| formula | space group | theory | result |
|---|---|---|---|
| K₃SiH₇ | C2/m | r²SCAN | electron density of states mass 0.71 m_e; effective density of conduction states at 300 K 1.5e+19 per cm³; distance to the next conduction band 1.08 eV; hole mass 1.1 m_e; hole density of states mass 1.1 m_e; effective density of valence states at 300 K 2.9e+19 per cm³ |
| TiAg₂BaS₄ | I222 | r²SCAN | electron density of states mass 1.5 m_e; effective density of conduction states at 300 K 4.4e+19 per cm³; distance to the next conduction band 0.19 eV; hole mass 0.39 m_e; hole density of states mass 0.40 m_e; effective density of valence states at 300 K 6.3e+18 per cm³ |
| Cu₄LaSr₃O₈ | Pmc2₁ | r²SCAN | electron density of states mass 1.0 m_e; effective density of conduction states at 300 K 2.6e+19 per cm³; distance to the next conduction band of its spin 0.36 eV; hole mass 0.47 m_e; hole density of states mass 0.90 m_e; effective density of valence states at 300 K 2.1e+19 per cm³ |
| thallium hexachloroosmate | C2/m | r2SCAN+rVV10 | electron density of states mass 4.1 m_e; effective density of conduction states at 300 K 2.1e+20 per cm³; distance to the next conduction band of its spin 0.04 eV; hole mass 4.3 m_e; hole density of states mass 6.0 m_e; effective density of valence states at 300 K 3.7e+20 per cm³ |
| K3Zn2CoF9 | P-3m1 | r2SCAN+U | electron density of states mass 25 m_e; effective density of conduction states at 300 K 3.2e+21 per cm³; distance to the next conduction band of its spin 0.20 eV; hole density of states mass 25 m_e; effective density of valence states at 300 K 3.2e+21 per cm³; distance to the next valence band of its spin 0.00 eV |
| ScRbF₄ | Cmcm | r²SCAN | electron density of states mass 4.2 m_e; effective density of conduction states at 300 K 2.1e+20 per cm³; distance to the next conduction band 0.46 eV; hole mass 8.7 m_e; hole density of states mass 13 m_e; effective density of valence states at 300 K 1.1e+21 per cm³ |
| Cr₂MnRb₂Se₆ | C2/m | r2SCAN+rVV10 | electron density of states mass 1.4 m_e; effective density of conduction states at 300 K 4.4e+19 per cm³; distance to the next conduction band of its spin 0.10 eV; distance to the conduction bottom of the other spin 0.73 eV; hole mass 1.6 m_e; hole density of states mass 2.3 m_e |
| Rb3Tl3MgCl8 | R-3m | r2SCAN+rVV10 | electron density of states mass 2.8 m_e; effective density of conduction states at 300 K 1.2e+20 per cm³; distance to the next conduction band 0.27 eV; hole mass 1.7 m_e; hole density of states mass 5.7 m_e; effective density of valence states at 300 K 3.4e+20 per cm³ |
| PuCs₅O₆ | C2/m | r²SCAN | electron density of states mass 17 m_e; effective density of conduction states at 300 K 1.8e+21 per cm³; distance to the next conduction band of its spin 0.00 eV; distance to the conduction bottom of the other spin 0.17 eV; hole mass 2.5 m_e; hole density of states mass 3.4 m_e |
| Zn₂TlCs₃Br₈ | P3̄m1 | r2SCAN+rVV10 | electron density of states mass 0.77 m_e; effective density of conduction states at 300 K 1.7e+19 per cm³; distance to the next conduction band 0.67 eV; hole mass 2.9 m_e; hole density of states mass 4.6 m_e; effective density of valence states at 300 K 2.4e+20 per cm³ |
| AgFeSe₂O₆ | Pna2₁ | r2SCAN+U | electron density of states mass 13 m_e; effective density of conduction states at 300 K 1.1e+21 per cm³; distance to the next conduction band of its spin 0.00 eV; hole mass 3.9 m_e; hole density of states mass 5.0 m_e; effective density of valence states at 300 K 2.8e+20 per cm³ |
| C₂₈H₃₂CdO₉ | C2 | r2SCAN+rVV10 | electron density of states mass 3.9 m_e; effective density of conduction states at 300 K 1.9e+20 per cm³; distance to the next conduction band 0.15 eV; hole density of states mass 22 m_e; effective density of valence states at 300 K 2.5e+21 per cm³; distance to the next valence band 0.00 eV |
| ordered Rb₀.₅Li₀.₅PO₃ | Fdd2 | r²SCAN | electron density of states mass 0.53 m_e; effective density of conduction states at 300 K 9.7e+18 per cm³; distance to the next conduction band 1.38 eV; hole mass 25 m_e; hole density of states mass 9.7 m_e; effective density of valence states at 300 K 7.6e+20 per cm³ |
| KEuS₂O₈ | P3̄m1 | r²SCAN | electron density of states mass 4.6 m_e; effective density of conduction states at 300 K 2.4e+20 per cm³; distance to the conduction bottom of the other spin 4.01 eV; hole mass 7.7 m_e; hole density of states mass 9.8 m_e; effective density of valence states at 300 K 7.7e+20 per cm³ |
| UCe₃Li₃Se₈ | R3̄m | r2SCAN+rVV10 | electron density of states mass 7.0 m_e; effective density of conduction states at 300 K 4.7e+20 per cm³; distance to the next conduction band of its spin 0.08 eV; distance to the conduction bottom of the other spin 0.67 eV; hole density of states mass 21 m_e; effective density of valence states at 300 K 2.5e+21 per cm³ |
| GaAsSeS3 | P1 | r2SCAN+rVV10 | electron density of states mass 0.70 m_e; effective density of conduction states at 300 K 1.5e+19 per cm³; distance to the next conduction band 1.59 eV; hole mass 1.1 m_e; hole density of states mass 1.2 m_e; effective density of valence states at 300 K 3.2e+19 per cm³ |
| Ni₂CuNaF₈ | Cmmm | r2SCAN+U | electron density of states mass 3.8 m_e; effective density of conduction states at 300 K 1.8e+20 per cm³; distance to the next conduction band of its spin 0.54 eV; hole mass 12 m_e; hole density of states mass 20 m_e; effective density of valence states at 300 K 2.2e+21 per cm³ |
| AuRhS2 | C2/c | r²SCAN | electron density of states mass 0.56 m_e; effective density of conduction states at 300 K 1e+19 per cm³; distance to the next conduction band 0.89 eV; hole mass 0.55 m_e; hole density of states mass 2.2 m_e; effective density of valence states at 300 K 8.4e+19 per cm³ |
| NbRb₂OCl₅ | I4mm | r2SCAN+rVV10 | electron density of states mass 3.3 m_e; effective density of conduction states at 300 K 1.5e+20 per cm³; distance to the next conduction band 1.47 eV; hole mass 2.3 m_e; hole density of states mass 4.4 m_e; effective density of valence states at 300 K 2.3e+20 per cm³ |
| MnC₆O₂N₆H₈ | C2/m | r2SCAN+rVV10 | electron density of states mass 13 m_e; effective density of conduction states at 300 K 1.2e+21 per cm³; distance to the next conduction band of its spin 0.20 eV; hole density of states mass 28 m_e; effective density of valence states at 300 K 3.6e+21 per cm³; distance to the next valence band of its spin 0.08 eV |
| U₂CeK₃S₆ | C2/m | r2SCAN+rVV10 | electron density of states mass 0.65 m_e; effective density of conduction states at 300 K 1.3e+19 per cm³; distance to the next conduction band of its spin 0.37 eV; distance to the conduction bottom of the other spin 0.40 eV; hole mass 2.4 m_e; hole density of states mass 5.9 m_e |
| Ga₂PbBr₈ | C2/m | r2SCAN+rVV10 | electron density of states mass 1.5 m_e; effective density of conduction states at 300 K 4.7e+19 per cm³; distance to the next conduction band 0.34 eV; hole mass 3.5 m_e; hole density of states mass 7.7 m_e; effective density of valence states at 300 K 5.4e+20 per cm³ |
| CoHgTlCl₅ | C2/c | r2SCAN+U+rVV10 | electron density of states mass 2.9 m_e; effective density of conduction states at 300 K 1.2e+20 per cm³; distance to the next conduction band of its spin 0.01 eV; hole mass 4.5 m_e; hole density of states mass 4.8 m_e; effective density of valence states at 300 K 2.6e+20 per cm³ |
| Cu₂NaPSe₄ | I4̄2m | r²SCAN | electron density of states mass 0.21 m_e; effective density of conduction states at 300 K 2.4e+18 per cm³; distance to the next conduction band 0.83 eV; hole mass 0.85 m_e; hole density of states mass 1.4 m_e; effective density of valence states at 300 K 4.2e+19 per cm³ |
| ordered Cs₀.₅K₀.₅CaSb | P4mm | r2SCAN+rVV10 | electron density of states mass 0.69 m_e; effective density of conduction states at 300 K 1.4e+19 per cm³; distance to the next conduction band 0.40 eV; hole mass 3.4 m_e; hole density of states mass 5.5 m_e; effective density of valence states at 300 K 3.3e+20 per cm³ |
| GaMnCuS₃ | Cm | r²SCAN | electron density of states mass 0.38 m_e; effective density of conduction states at 300 K 6e+18 per cm³; distance to the next conduction band of its spin 0.37 eV; hole mass 1.2 m_e; hole density of states mass 3.7 m_e; effective density of valence states at 300 K 1.8e+20 per cm³ |
| NpCaTl₂S₄ | P2/m | r2SCAN+rVV10 | electron density of states mass 3.7 m_e; effective density of conduction states at 300 K 1.8e+20 per cm³; distance to the next conduction band of its spin 0.00 eV; hole mass 0.60 m_e; hole density of states mass 0.64 m_e; effective density of valence states at 300 K 1.3e+19 per cm³ |
| CuH₈C₁₀O₄F₆ | P1̄ | r2SCAN+rVV10 | electron density of states mass 19 m_e; effective density of conduction states at 300 K 2.1e+21 per cm³; distance to the next conduction band of its spin 0.88 eV; distance to the conduction bottom of the other spin 0.87 eV; hole mass 47 m_e; hole density of states mass 14 m_e |
| CsSrTaS4 | P21/m | r2SCAN+rVV10 | electron density of states mass 2.1 m_e; effective density of conduction states at 300 K 7.4e+19 per cm³; distance to the next conduction band 0.24 eV; hole mass 1.5 m_e; hole density of states mass 3.6 m_e; effective density of valence states at 300 K 1.7e+20 per cm³ |
| CrCuTlCl₆ | C2 | r2SCAN+U+rVV10 | electron density of states mass 17 m_e; effective density of conduction states at 300 K 1.8e+21 per cm³; distance to the next conduction band of its spin 1.23 eV; hole mass 2.3 m_e; hole density of states mass 2.5 m_e; effective density of valence states at 300 K 1e+20 per cm³ |
| barium oxalate | P1̄ | r²SCAN | electron density of states mass 5.7 m_e; effective density of conduction states at 300 K 3.4e+20 per cm³; distance to the next conduction band 0.22 eV; hole mass 2.6 m_e; hole density of states mass 4.4 m_e; effective density of valence states at 300 K 2.3e+20 per cm³ |
| Na₆OBr₄ | R3̄c | r²SCAN | electron density of states mass 0.35 m_e; effective density of conduction states at 300 K 5.2e+18 per cm³; distance to the next conduction band 2.11 eV; hole mass 2.4 m_e; hole density of states mass 9.7 m_e; effective density of valence states at 300 K 7.6e+20 per cm³ |